DFT results

rSCAN predicts that the (11-20) surface of CdHgTe2 in P3m1 (6.9 Å film) has an electron affinity of 3.88 eV.
PBE0@PBE predicts that a two-dimensional crystal of HfZrS₂Se₂ in P2/m, #10 (2 layers thick) has an electron affinity of 4.61 eV.
PBE predicts that SnSSe (110) in Imma, #74 (10.6 Å slab) has an electron affinity of 5.18 eV.
PBE+D3(BJ) predicts that a two-dimensional crystal of Sn₂SSe₃ in P2₁/m, #11 (2 layers thick) has an electron affinity of 5.27 eV.
WC gives a two-dimensional crystal of MoS₂ an electron affinity of 4.37 eV.
PBEsol predicts that MgCd₃ZnTe₅ (112̄0) in R3m, #160 (4.5 Å slab) has an electron affinity of 3.30 eV.
HSE06@PBE gives the (110) surface of HfSnS4 in Imma (7.7 Å film) an electron affinity of 4.93 eV.
PBEsol predicts that zinc blende BP (110) in F4̄3m, #216 (20.8 Å slab) has an electron affinity of 5.22 eV.
r2SCAN+rVV10 predicts that a two-dimensional crystal of Ti₂N₂ClBr in Pmm2, #25 (2 layers thick) (remark: doubtful) has an electron affinity of 5.58 eV.
HSE06 predicts that the (001) surface of PtPdTe4 in P21/c (6.6 Å film) has an electron affinity of 4.64 eV.
LDA predicts that a two-dimensional crystal of HfSSe in P3m1, #156 (1-layer slab) has an electron affinity of 5.29 eV.
PBE gives a (110) thin film of AlAs (~14 Å thick) an electron affinity of 4.51 eV.
LDA predicts that a two-dimensional crystal of In₄TeSeS₂ in Cm, #8 (2 layers thick) (remark: doubtful) has an electron affinity of 5.11 eV.
PBE gives a (001) thin film of ZrSiO₄ (approx. thickness 8 Å, Se instead of the outermost O) an electron affinity of 4.40 eV.
HSE06@PBE predicts that a two-dimensional crystal of beta-GaSe (3 layers thick) has an electron affinity of 3.57 eV. As measured, GaSe (phase not stated) has an electron affinity of 3.35 eV.
PBE predicts that SnPtS₄ (110) in Imma, #74 (7.6 Å slab) has an electron affinity of 5.22 eV.
HSE06@PBE predicts that a two-dimensional crystal of MoSSe in P6₃mc, #186 (1-layer slab) (remark: doubtful) has an electron affinity of 3.92 eV.
r2SCAN gives RbSrCO₃F (112̄0) in P6̄m2, #187 (7.9 Å slab) an electron affinity of 1.31 eV.
PBE+D3(BJ) gives GaAlO₃ (112̄0) in R3̄, #148 (4.9 Å slab) an electron affinity of 4.91 eV.
SCAN gives B1 YN (001) (17.2 Å slab) an electron affinity of 2.79 eV.
HSE06@PBE gives a (001) film of CaMoO4 (about 8 Å thick, with S for the outermost O) an electron affinity of 4.21 eV.
LDA gives InGaN₂ (010) in Pmc2₁, #26 (17.7 Å slab) an electron affinity of 5.07 eV.
WC predicts that the (11-20) surface of Al2PSb in P3m1 (6.1 Å film) has an electron affinity of 4.50 eV.
rVV10 gives the (010) surface of Si2GeN4 in P21/m (7.5 Å film) an electron affinity of 5.07 eV.
LDA gives Mg₄SSe₃ (112̄0) in P6̄m2, #187 (6.7 Å slab) an electron affinity of 3.57 eV.
LDA gives InGaAl₂N₄ (010) in Cm, #8 (6.5 Å slab) an electron affinity of 4.26 eV.
HSE06@PBE gives ferroelectric NaNO₂ (110) (9.1 Å slab) an electron affinity of 2.52 eV.
HSE06@PBE predicts that the (001) face of baddeleyite (ZrO₂) (10.6 Å slab) has an electron affinity of 2.55 eV. As measured, ZrO2 (phase not stated) has an electron affinity of 2.5 eV.
LAK predicts that GaAl₂Sb₃ (010) in Imm2, #44 (19.6 Å slab) has an electron affinity of 3.87 eV.
RPBE gives In₃AlP₄ (112̄0) in P3m1, #156 (6.1 Å slab) an electron affinity of 4.02 eV.
PBEsol gives Sn₂SSe (100) in Pmn2₁, #31 (4.1 Å slab) an electron affinity of 4.05 eV.
PBE+D3(BJ) predicts that a two-dimensional crystal of WMo₂Re₂S₁₀ in Cm, #8 (1-layer slab) has an electron affinity of 4.35 eV.